We ran PBEsol on oxygen replacing nitrogen (next to 6 Ti) in Zr2Ti3N5 (space group R-3m) (20% O-doped) and found that its DOS near EF (about ±0.4 eV) is 0.443 states/eV per atom. We ran SCAN on PbTaSi2C2Ge2 (space group P2) (remark: doubtful: the average over energy may be far from the value at the Fermi level itself, and can even change the other way) and found that its DOS near EF (about ±0.4 eV) is 0.293 states/eV per atom. When a neutral titanium vacancy in LuTiSi (space group P4/nmm) (supercell of 24 atoms) is calculated with PBE, the DOS near EF (about ±0.4 eV) is 1.066 states/eV per atom. We ran LDA on C substituting for N (site 3 of 5) in TaNb4N5 (space group Amm2) (10% C) and found that its DOS near EF (about ±0.4 eV) is 0.260 states/eV per atom. When Co3Ni2Si10 (space group R-3m) is calculated with optB88-vdW, the DOS near EF (about ±0.4 eV) is 0.240 states/eV per atom. We ran r²SCAN+rVV10 on Hf2Se3Te (space group P-3m1) and found that its DOS near EF (about ±0.4 eV) is 0.140 states/eV per atom. When a neutral Ti vacancy in ZrTi2O (space group Cmmm) (32-atom cell) is calculated with WC, the DOS near EF (about ±0.4 eV) is 0.777 states/eV per atom. When Nb substituting for Ti in C54 TiSi2 (space group Fddd) (25% Nb) is calculated with PBEsol, the DOS near EF (about ±0.4 eV) is 0.285 states/eV per atom.